First-principles data

adlayer of MoCp on Si-terminated tetragonal MoSi2(112), supercell area of 1.24 nm² by optB88-vdW//rev-vdW-DF2 (remark: not checked against measurements; a forced packing, past saturation) -> mean energy of formation per adsorbate from Mo(s), CH₄(g) and H₂(g) at 4.8 per nm² 4.69 eV
adsorbed layer of Al atoms on Ru(101̄5), supercell area of 1.35 nm² by RPBE//rev-vdW-DF2 (remark: not checked against measurements; lies above a mixture of thinner and denser layers in rev-vdW-DF2) -> mean formation energy per adsorbate at 8.9 per nm², against Al(s) -1.43 eV
layer of adsorbed C5H5 on the N/Ti-terminated TiN(100) slab, supercell area of 1.07 nm² by optB88-vdW//rev-vdW-DF2 (remark: not checked against measurements) -> integral formation energy per adsorbate at 0.9 nm⁻², CH₄(g)/H₂(g) references 4.64 eV, integral formation energy per adsorbate at 1.9 nm⁻², CH₄(g)/H₂(g) references 4.60 eV, integral formation energy per adsorbate at 2.8 nm⁻², CH₄(g)/H₂(g) references 4.57 eV, integral formation energy per adsorbate at 3.7 nm⁻², CH₄(g)/H₂(g) references 4.96 eV
an adlayer of BH on Ni(111), 0.85 nm² cell by RPBE//rev-vdW-DF2 (remark: not checked against measurements; lies above a mixture of thinner and denser layers in rev-vdW-DF2) -> integral formation energy per adsorbate at 16.5 nm⁻², BH₃(g)/H₂(g) references -0.97 eV
an adlayer of atomic F on Al-terminated Al3Ta(110), 1.4 nm² cell by rev-vdW-DF2 (remark: not checked against measurements; the surface itself rearranges; lies above a mixture of thinner and denser layers in rev-vdW-DF2; may be far too high, as forms that rebuild the surface were set aside) -> average formation energy per adsorbate at a coverage of 12.9 nm⁻², relative to gas-phase F₂ -4.33 eV
NH adlayer on the Mo(321) surface, supercell area of 1.11 nm² by optB88-vdW//rev-vdW-DF2 -> integral formation energy per adsorbate at 12.6 nm⁻², NH₃(g)/H₂(g) references -1.09 eV, integral formation energy per adsorbate at 14.4 nm⁻², NH₃(g)/H₂(g) references -1.02 eV, integral formation energy per adsorbate at 16.2 nm⁻², NH₃(g)/H₂(g) references -0.96 eV
an adlayer of atomic I on Si-terminated PtSi(011) (axes b < a < c), 1.58 nm² cell by r²SCAN+rVV10//rev-vdW-DF2 (remark: not checked against measurements; lies above a mixture of thinner and denser layers in rev-vdW-DF2) -> average formation energy per adsorbate at a coverage of 8.9 nm⁻², relative to gas-phase I2 -1.01 eV
fluorine adatom layer on the aluminum-terminated RuAl(100) surface, supercell area of 1.07 nm² by r²SCAN+rVV10//rev-vdW-DF2 (remark: not checked against measurements; may be too high, as it was run without spin) -> average formation energy per adsorbate at a coverage of 0.9 nm⁻², relative to gas-phase F₂ -4.86 eV, average formation energy per adsorbate at a coverage of 5.6 nm⁻², relative to gas-phase F₂ -4.62 eV, average formation energy per adsorbate at a coverage of 9.3 nm⁻², relative to gas-phase F₂ -4.51 eV, average formation energy per adsorbate at a coverage of 16.7 nm⁻², relative to gas-phase F₂ -4.28 eV
NH/γ-TiAl(110) (Al-terminated), supercell area of 1.37 nm² by optB88-vdW//rev-vdW-DF2 (remark: not checked against measurements; the surface itself rearranges; may be far too high, as forms that rebuild the surface were set aside) -> integral formation energy per adsorbate at 15.3 nm⁻², NH₃(g)/H₂(g) references -0.91 eV
adsorbed layer of chlorine atoms on the mixed Mo–N termination of beta-Mo₂N(001), supercell area of 1.08 nm² by rev-vdW-DF2 (remark: not checked against measurements) -> average formation energy per adsorbate at a coverage of 10.2 nm⁻², relative to gas-phase Cl₂ -2.20 eV, average formation energy per adsorbate at a coverage of 11.1 nm⁻², relative to gas-phase Cl₂ -2.09 eV
adlayer of NiCp on Al/Ni-terminated NiAl(110), supercell area of 0.94 nm² by optB88-vdW//rev-vdW-DF2 (remark: not checked against measurements) -> mean energy of formation per adsorbate from Ni(s), CH₄(g) and H₂(g) at 1.1 per nm² 4.93 eV, mean energy of formation per adsorbate from Ni(s), CH₄(g) and H₂(g) at 2.1 per nm² 4.97 eV, mean energy of formation per adsorbate from Ni(s), CH₄(g) and H₂(g) at 3.2 per nm² 5.13 eV, mean energy of formation per adsorbate from Ni(s), CH₄(g) and H₂(g) at 4.3 per nm² 5.39 eV
adlayer of Cp on Si-terminated TiSi(210) (axes b < c < a), supercell area of 1.95 nm² by rev-vdW-DF2 (remark: not checked against measurements; the surface itself rearranges) -> integral formation energy per adsorbate at 3.1 nm⁻², CH₄(g)/H₂(g) references 4.87 eV, integral formation energy per adsorbate at 3.6 nm⁻², CH₄(g)/H₂(g) references 5.01 eV, integral formation energy per adsorbate at 4.1 nm⁻², CH₄(g)/H₂(g) references 5.16 eV
Si-terminated RhSi(011) surface (MnP type, axes b < a < c) with adsorbed Rh atoms, supercell area of 1.58 nm² by optB88-vdW//rev-vdW-DF2 (remark: not checked against measurements; the surface itself rearranges; lies above a mixture of thinner and denser layers in rev-vdW-DF2) -> mean formation energy per adsorbate at 7.6 per nm², against Rh(s) 0.41 eV, mean formation energy per adsorbate at 10.1 per nm², against Rh(s) 0.36 eV, mean formation energy per adsorbate at 15.2 per nm², against Rh(s) 0.31 eV
I-covered NiSi(111) surface with Ni/Si termination (atomic I adlayer), supercell area of 1.16 nm² by RPBE//rev-vdW-DF2 (remark: not checked against measurements) -> average formation energy per adsorbate at a coverage of 0.9 nm⁻², relative to gas-phase I2 -1.33 eV, average formation energy per adsorbate at a coverage of 1.7 nm⁻², relative to gas-phase I2 -1.33 eV, average formation energy per adsorbate at a coverage of 2.6 nm⁻², relative to gas-phase I2 -1.33 eV, average formation energy per adsorbate at a coverage of 3.5 nm⁻², relative to gas-phase I2 -1.13 eV, average formation energy per adsorbate at a coverage of 4.3 nm⁻², relative to gas-phase I2 -1.02 eV, average formation energy per adsorbate at a coverage of 5.2 nm⁻², relative to gas-phase I2 -0.93 eV
adlayer of NiCp on Si-terminated NiSi2(111), supercell area of 1.54 nm² by rev-vdW-DF2 (remark: not checked against measurements) -> mean energy of formation per adsorbate from Ni(s), CH₄(g) and H₂(g) at 0.7 per nm² 4.63 eV, mean energy of formation per adsorbate from Ni(s), CH₄(g) and H₂(g) at 1.3 per nm² 4.59 eV, mean energy of formation per adsorbate from Ni(s), CH₄(g) and H₂(g) at 2.0 per nm² 4.61 eV, mean energy of formation per adsorbate from Ni(s), CH₄(g) and H₂(g) at 2.6 per nm² 4.59 eV, mean energy of formation per adsorbate from Ni(s), CH₄(g) and H₂(g) at 3.9 per nm² 5.26 eV
adlayer of ZrCp on Si-terminated ZrSi2(021) (axes c < a < b), supercell area of 1.53 nm² by rev-vdW-DF2 (remark: not checked against measurements) -> mean energy of formation per adsorbate from Zr(s), CH₄(g) and H₂(g) at 0.7 per nm² 2.78 eV, mean energy of formation per adsorbate from Zr(s), CH₄(g) and H₂(g) at 1.3 per nm² 2.79 eV, mean energy of formation per adsorbate from Zr(s), CH₄(g) and H₂(g) at 2.0 per nm² 2.87 eV, mean energy of formation per adsorbate from Zr(s), CH₄(g) and H₂(g) at 2.6 per nm² 3.07 eV, mean energy of formation per adsorbate from Zr(s), CH₄(g) and H₂(g) at 3.3 per nm² 3.36 eV, mean energy of formation per adsorbate from Zr(s), CH₄(g) and H₂(g) at 3.9 per nm² 3.58 eV
OH/Al₃Sc(111), Al/Sc-terminated surface, supercell area of 1.16 nm² by r²SCAN+rVV10//rev-vdW-DF2 (remark: not checked against measurements; the surface itself rearranges; at best metastable in rev-vdW-DF2) -> integral formation energy per adsorbate at 15.5 nm⁻², H₂O(g)/H₂(g) references -1.38 eV
CN adlayer on the N-terminated ε-TaN(101̄1) surface, supercell area of 1.12 nm² by optB88-vdW//rev-vdW-DF2 (remark: not checked against measurements; the surface itself rearranges; a forced packing, past saturation) -> ΔEf per adsorbate at θ = 12.5 nm⁻² (ref. CH₄(g), NH₃(g), H₂(g)) 2.67 eV
Si-terminated HfSi(210) (unit cell with b < c < a) with an adsorbed layer of CH₃O, supercell area of 1.07 nm² by RPBE//rev-vdW-DF2 (remark: not checked against measurements; the surface itself rearranges) -> ΔEf per adsorbate at θ = 9.4 nm⁻² (ref. CH₄(g), H₂O(g), H₂(g)) 1.05 eV
adlayer of atomic Cu on Cu(111), supercell area of 0.9 nm² by optB88-vdW//rev-vdW-DF2 (remark: not checked against measurements; lies above a mixture of thinner and denser layers in rev-vdW-DF2) -> mean formation energy per adsorbate at 4.4 per nm², against Cu(s) 0.49 eV, mean formation energy per adsorbate at 6.7 per nm², against Cu(s) 0.40 eV, mean formation energy per adsorbate at 8.9 per nm², against Cu(s) 0.29 eV, mean formation energy per adsorbate at 11.1 per nm², against Cu(s) 0.23 eV, mean formation energy per adsorbate at 13.3 per nm², against Cu(s) 0.15 eV, mean formation energy per adsorbate at 15.5 per nm², against Cu(s) 0.08 eV
an adlayer of atomic N on Si-terminated TaSi2(10-12), 1.53 nm² cell by r²SCAN+rVV10//rev-vdW-DF2 (remark: not checked against measurements; the surface itself rearranges; may be far too high, as forms that rebuild the surface were set aside) -> average formation energy per adsorbate at a coverage of 16.4 nm⁻², relative to gas-phase N₂ -0.88 eV
layer of adsorbed acetylacetonate ligands on the Al/Ir-terminated IrAl(110) surface, 1.79 nm² cell, acac: acetylacetonate by RPBE//rev-vdW-DF2 (remark: not checked against measurements) -> ΔEf per adsorbate at θ = 0.6 nm⁻² (ref. CH₄(g), H₂O(g), H₂(g)) 6.27 eV, ΔEf per adsorbate at θ = 1.1 nm⁻² (ref. CH₄(g), H₂O(g), H₂(g)) 6.28 eV, ΔEf per adsorbate at θ = 1.7 nm⁻² (ref. CH₄(g), H₂O(g), H₂(g)) 6.42 eV, ΔEf per adsorbate at θ = 2.2 nm⁻² (ref. CH₄(g), H₂O(g), H₂(g)) 6.41 eV, ΔEf per adsorbate at θ = 2.8 nm⁻² (ref. CH₄(g), H₂O(g), H₂(g)) 6.56 eV, ΔEf per adsorbate at θ = 3.4 nm⁻² (ref. CH₄(g), H₂O(g), H₂(g)) 6.78 eV
adlayer of iPr-amd on Al-terminated θ-CuAl2(001), 1.83 nm² cell, iPr-amd: N,N'-diisopropylacetamidinate by r²SCAN+rVV10//rev-vdW-DF2 (remark: not checked against measurements) -> ΔEf per adsorbate at θ = 0.5 nm⁻² (ref. CH₄(g), NH₃(g), H₂(g)) 5.66 eV, ΔEf per adsorbate at θ = 1.1 nm⁻² (ref. CH₄(g), NH₃(g), H₂(g)) 5.65 eV, ΔEf per adsorbate at θ = 1.6 nm⁻² (ref. CH₄(g), NH₃(g), H₂(g)) 5.73 eV, ΔEf per adsorbate at θ = 2.2 nm⁻² (ref. CH₄(g), NH₃(g), H₂(g)) 6.30 eV
adlayer of SiF on the Si termination of C54-structured TiSi₂(111), supercell area of 1.36 nm² by rev-vdW-DF2 (remark: not checked against measurements; the surface itself rearranges; lies above a mixture of thinner and denser layers in rev-vdW-DF2) -> ΔEf per adsorbate at θ = 2.9 nm⁻² (ref. HF(g), SiH₄(g), H₂(g)) -1.43 eV, ΔEf per adsorbate at θ = 10.3 nm⁻² (ref. HF(g), SiH₄(g), H₂(g)) -1.35 eV
O-covered CoAl(110) surface with Al/Co termination (atomic O adlayer), supercell area of 0.91 nm² by r²SCAN+rVV10//rev-vdW-DF2 (remark: not checked against measurements; the surface itself rearranges; the energy of spin polarization is rev-vdW-DF2's; the program warned about an electronic state; the slab's lower magnetic state isn't used) -> average formation energy per adsorbate at a coverage of 13.2 nm⁻², relative to gas-phase O₂ -3.44 eV
CN adlayer on the Ir(211) surface, supercell area of 1.09 nm² by r²SCAN+rVV10//rev-vdW-DF2 -> ΔEf per adsorbate at θ = 9.1 nm⁻² (ref. CH₄(g), NH₃(g), H₂(g)) 2.57 eV, ΔEf per adsorbate at θ = 11.0 nm⁻² (ref. CH₄(g), NH₃(g), H₂(g)) 2.83 eV
an adlayer of CHC on Co/Si-terminated CoSi2(110), 1.21 nm² cell by r²SCAN+rVV10//rev-vdW-DF2 (remark: not checked against measurements; the surface itself rearranges) -> integral formation energy per adsorbate at 13.2 nm⁻², CH₄(g)/H₂(g) references 4.33 eV
adsorbed layer of Cl atoms on Rh(211), supercell area of 1.07 nm² by r²SCAN+rVV10//rev-vdW-DF2 (remark: the slab's lower magnetic state isn't used) -> average formation energy per adsorbate at a coverage of 0.9 nm⁻², relative to gas-phase Cl₂ -2.74 eV, average formation energy per adsorbate at a coverage of 3.7 nm⁻², relative to gas-phase Cl₂ -2.59 eV, average formation energy per adsorbate at a coverage of 5.6 nm⁻², relative to gas-phase Cl₂ -2.46 eV, average formation energy per adsorbate at a coverage of 7.5 nm⁻², relative to gas-phase Cl₂ -2.32 eV, average formation energy per adsorbate at a coverage of 9.4 nm⁻², relative to gas-phase Cl₂ -2.06 eV
adlayer of RuCp on Ru/Si-terminated CsCl-type RuSi(110), supercell area of 1.7 nm² by rev-vdW-DF2 (remark: not checked against measurements) -> mean energy of formation per adsorbate from Ru(s), CH₄(g) and H₂(g) at 4.1 per nm² 5.66 eV
an adlayer of atomic N on Si-terminated IrSi(011) (axes b < a < c), 1.57 nm² cell by r²SCAN+rVV10//rev-vdW-DF2 (remark: not checked against measurements; the surface itself rearranges; at best metastable in rev-vdW-DF2; the thin slab's top layer has slid) -> average formation energy per adsorbate at a coverage of 10.2 nm⁻², relative to gas-phase N₂ 0.56 eV, average formation energy per adsorbate at a coverage of 11.4 nm⁻², relative to gas-phase N₂ 0.58 eV
NH adlayer on Si-terminated Mo₅Si₃(110), supercell area of 1.01 nm² by rev-vdW-DF2 (remark: not checked against measurements; the surface itself rearranges; at best metastable in rev-vdW-DF2; lies above a mixture of thinner and denser layers in rev-vdW-DF2) -> integral formation energy per adsorbate at 17.9 nm⁻², NH₃(g)/H₂(g) references 0.03 eV
an adlayer of N(CH3)2 on Al/Rh-terminated RhAl(110), 1.01 nm² cell by r²SCAN+rVV10//rev-vdW-DF2 (remark: not checked against measurements) -> ΔEf per adsorbate at θ = 1.0 nm⁻² (ref. CH₄(g), NH₃(g), H₂(g)) 1.49 eV, ΔEf per adsorbate at θ = 2.0 nm⁻² (ref. CH₄(g), NH₃(g), H₂(g)) 1.44 eV, ΔEf per adsorbate at θ = 3.0 nm⁻² (ref. CH₄(g), NH₃(g), H₂(g)) 1.48 eV, ΔEf per adsorbate at θ = 4.0 nm⁻² (ref. CH₄(g), NH₃(g), H₂(g)) 1.45 eV, ΔEf per adsorbate at θ = 4.9 nm⁻² (ref. CH₄(g), NH₃(g), H₂(g)) 1.86 eV, ΔEf per adsorbate at θ = 5.9 nm⁻² (ref. CH₄(g), NH₃(g), H₂(g)) 2.18 eV